Calculated properties

gas-phase ion-pair formation e⁻ + ScCl3(SMe2) → ScCl2(SMe2)⁺ + Cl⁻ + e⁻ by CCSD(T)//ωB97X-D3(BJ) (remark: not checked against measurements) => 0 K thermochemical limit for the reaction 7.91 eV
Zn-doped InSb (F-43m, 2.3×10²⁰ cm⁻³, 1.56% of In sites substituted), periodic array of neutral dopants, at the undoped r2SCAN+rVV10 lattice, no spin-orbit coupling by TASK on r²SCAN geometries (remark: not checked against measurements) => EV − EF 0.132 eV, EC − EF 0.552 eV
Ni(CH2CHCH2)2 adsorbate on delta-Ni2Si(100) indexed with b < a < c, Ni termination, precovered with N(CH3)2 at 2.9 nm⁻², 1.05 nm² cell by optB88-vdW//rev-vdW-DF2 (remark: the same calculation in rev-vdW-DF2 missed its lab check on clean surfaces; the layer rearranges into a higher form than its reference, and a lower one may exist; an adsorbed state may be short-lived; it binds differently on the clean surface) => coverage-induced change in adsorption energy from the clean surface (positive if weaker) 1.55 eV
gaseous SbCl2(PMe3), name: dichloro(trimethylphosphine)antimony by ωB97M-V//ωB97X-D3(BJ) (remark: not checked against measurements) => IP_ad 5.85 eV
AlTiN2 (I4_1/amd, No. 141), carbon trapped by the nitrogen vacancy, C next to 3 Al and 3 Ti by r2SCAN => q_Bader(C) -2.43 e, C Bader volume 13.4 Å^3
ZrSiO4 (I4_1/amd, No. 141), P_Si–H_i pair, in its lowest form at each charge by DD-r²SCAN (remark: not checked against measurements) => (0/2-) transition level above the valence band 6.73 eV, pressure coefficient of ε(0/-2) − EV 24 meV/GPa, pressure derivative of the (0/-2) level depth below the conduction-band minimum 2 meV/GPa
Me-amd adsorbed on Ru(10-15) precovered with 17.7 Si per nm², 1.35 nm² cell, Me-amd: N,N'-dimethylacetamidinate by rev-vdW-DF2 (remark: the surface itself rearranges; the layer rearranges into a lower form than its reference; the layer is metastable) => shortest N-Si distance (adsorbate N, surface Si) 1.84 Å, maximum C-N bond length within the adsorbate 1.47 Å, C–C bond distance in the adsorbate 1.50 Å
wurtzite GaN (P63mc), Mn on Ga's site next to S on N's site, net spin 4 μB at charge +1 and 5 μB at charge 0, in a metastable form at charge +1 by DD-r²SCAN => mass-weighted structural difference ΔQ = (Σ mi ΔR_i²)^½ between charge states +1 and 0 1.55 amu^½ Å, largest shift in atomic position between the relaxed +1 and 0 charge states 0.17 Å
clean p(2×2)-reconstructed Ge(100) surface with asymmetric (buckled) dimers after uptake of 6.3 HCl/nm², removal of one surface atom as GeCl2(g), 1.28 nm² cell by RPBE//r²SCAN+rVV10 (remark: not checked against measurements; a rebuilt layer, which a real surface needn't reach; an upper bound) => removal energy at the easiest site found, with any ligands taken from the surface 0.73 eV
hydroxylated α-cristobalite SiO2(101) (single silanols, 4.9 OH/nm²), reaction O-InMe2* + tBuOH → O-InMe(OtBu)* + CH4 (co-reactant's ligand exchange; following O-H* + InMe3 → O-InMe2* + CH4; the grafted In is bonded to one O and one OH of the surface), 1.63 nm² cell by transition-state theory on HSE06-D3(BJ)//r²SCAN+rVV10 with a ωB97M-V cluster correction (remark: r2SCAN+rVV10 missed its lab check on barriers) => log10 k for the surface reaction of the adsorbed reactant (k in s⁻¹, 100 °C) -3.7, log10 k for the surface reaction of the adsorbed reactant (k in s⁻¹, 200 °C) -0.1, log10 k for the surface reaction of the adsorbed reactant (k in s⁻¹, 300 °C) 2.2, log10 k for the surface reaction of the adsorbed reactant (k in s⁻¹, 400 °C) 3.9
gaseous Al(allyl)Me2, name: (allyl)dimethylaluminium by binary-encounter-Bethe (BEB) theory on G0W0 levels//ωB97X-D3(BJ) (remark: this method missed its lab check) => peak electron-impact TICS 18.1 Å²
β-Si3N4(0001) surface terminated with 6.0 NH2 and 6.0 NH per nm², band of the Si-N stretch of NH2 bonded to Si (mixed with the motion of the slab's own bonds; 5 modes per cell) at the reacting site before the step N-H* + Hf(NEtMe)4 → N-Hf(NEtMe)3* + HNEtMe, 1.5 nm² cell by r²SCAN+rVV10 (remark: such values missed their lab check in r2SCAN+rVV10) => lowest harmonic normal-mode frequency within the band 824 cm^-1, highest harmonic frequency in the band 848 cm^-1, harmonic wavenumber for polarization perpendicular to the surface 848 cm^-1, infrared absorption wavenumber (harmonic approx., in-plane field) 831 cm^-1
gas-phase formation of TaH4I and BH2I from TaH3I2 and BH3 via ligand exchange by ωB97X-D3(BJ) => newly formed Ta–H bond distance in product 1 1.75 Å, MBO of the newly formed Ta–H bond in product 1 0.97, Hirshfeld charge q(Ta) in the first product 0.52 e, interatomic distance R(B-I) of the newly created bond in the second product 2.10 Å, Mayer's bond order for the new boron-iodine bond in the second-listed product 1.36, Hirshfeld charge on B in the second product 0.12 e
attack of two HF on the B–O bond of B(OH)F-OSi(OH)3 (borosilicate glass cluster model) in water, 3 further explicit waters, etchant at 1 mol/L, its parts already together, associative path by LC-ωPBE-D3(BJ)/SMD//B3LYP-D4 (remark: this method missed its lab check; rough, as its top isn't a saddle; a lower path may exist) => overall free-energy barrier ΔG‡ (25 °C, largest climb from the reactants or any earlier minimum) 47.5 kJ mol⁻¹, common logarithm of the transition-state theory (TST) rate per bond per second with 1 molar pre-associated etchant at 25 °C 4.5
alpha-Al2O3, Os_Al, charge -2, spin 1/2, about C1 symmetry, nucleus: Al with 6 O at 1.74 to 2.05 Å, 3.53 Å from the atom with the most spin by r²SCAN on HSE06 geometries (remark: this charge is never the stable one) => e²qQ/h of ²⁷Al -10.1 MHz, Voronoi spin population of the atom 0.002 electrons
Al (Fm-3m, No. 225), substitutional Re on the Al site at the 1/2⟨110⟩ 60° dislocation, Burgers vector 1/2⟨110⟩, line along ⟨110⟩, glide plane (111), one defect per 8.5 Å of line by PBEsol => bulk value of the shortest Re bond length 2.75 Å, net charge on the rhenium atom from Löwdin population analysis, in the bulk 0.10 e
reaction Al(iPr-amd)(CH3)* → Al(iPr-amd)* + CH3* on Al/Cu-terminated η2-CuAl(001) (axes b < c < a), iPr-amd: N,N'-diisopropylacetamidinate by harmonic transition-state theory on RPBE//rev-vdW-DF2 (remark: the barrier may be far too high, as the path may not begin at the reactant's lowest pose) => lg(k_fwd/s⁻¹) at 200 °C 13.0, lg(k_fwd/s⁻¹) at 300 °C 13.1, lg(k_fwd/s⁻¹) at 400 °C 13.1, base-10 logarithm of the per-site reverse rate constant in s⁻¹ at 300 °C and unit coverages 11.7
the reaction SiH3CH3* → CH3* + SiH3* on Si-terminated tetragonal MoSi2(112) precovered with 3.6 (Cp) per nm², 1.65 nm² cell by RPBE//rev-vdW-DF2 (remark: the layer rearranges into a higher form than its reference, and a lower one may exist; the barrier may be too high, as the path starts above the reactants' lowest state; the search may have missed a lower arrangement of the layer) => reverse activation energy relative to the separately adsorbed products 2.48 eV
reaction Rh(C2H4)2(acac)* → Rh(CH3C(O)CHC(CH2)O)(C2H4)2* + H* on Rh(111) precovered with 15.9 Si per nm², 1.57 nm² cell, acac: acetylacetonate by rev-vdW-DF2 => dTS(C-H), breaking bond 2.09 Å, magnitude of the imaginary frequency at the transition state in the rigid-slab approximation 61 cm^-1, q_ads(TS), net Bader charge -0.64 e, ZPE difference between transition state and initial state -0.17 eV
crystalline silicon (Fd-3m) with 3.9×10²⁰ cm⁻³ of cadmium impurities occupying 0.781% of the lattice sites, periodic array of neutral dopants, at the undoped r2SCAN lattice, no spin-orbit coupling by TASK on r²SCAN geometries (remark: not checked against measurements; its carriers are neither clearly free nor bound) => net magnetic moment per dopant 1.71 μ_B, Cd magnetic moment 0.16 μ_B, magnetic moment μNN on the neighbors of Cd 0.32 μ_B
non-crystalline Ga-Zn oxide of metal composition Ga:Zn = 2:1, O atom (bonded to 2 Ga and 2 Zn at 1.85 to 2.15 Å), defect-free, quenched sample 3 by LAK on r²SCAN geometries (remark: such values missed their lab check; a learned potential made the glass) => C_Q(¹⁷O) -2.40 MHz
amorphous Al2O3 capped with amorphous ZrO2, O atom (bonded to 3 Zr at 2.02 to 2.28 Å; 4.1 Å from the defect's centre; 5.0 Å into the amorphous ZrO2 from the other interface) at interstitial H (charge -1; 5.2 Å into the amorphous ZrO2 from the interface) in a stack by HSE06 ΔSCF (remark: atoms' shifts narrowly missed their lab check; one small model of the interface; includes a wider rearrangement of the stack) => O 1s XPS peak shift toward higher binding energy from the average position inside the amorphous ZrO2 before the defect is introduced -0.25 eV
ordered Ga0.75Al0.25P (P-43m, No. 215), Cu_Al, an ordered alloy by HSE06 (remark: this method missed its lab check on levels) => no-phonon line energy for electron trapping by the defect in charge state -1 1.28 eV, E_rel (e⁻ capture at q = -1) 0.19 eV, ⟨ħω⟩ (e⁻ capture, initial q = -1) 29 meV, lower limit of the Huang-Rhys parameter for electron capture at q = -1 6.5, classical CC-diagram barrier to nonradiative electron trapping by a defect of charge -1 1.53 eV, photoluminescence peak energy for radiative recombination of a conduction-band electron with the defect in charge state -1 1.08 eV
surface reaction CH3CH2CH2CH* → CH3CH2CH2C* + H* over θ-CuAl2(101) (Al/Cu termination) by r²SCAN+rVV10//rev-vdW-DF2 (remark: the same calculation in rev-vdW-DF2 missed its lab check) => barrier height from the adsorbed reactant to the transition state 1.08 eV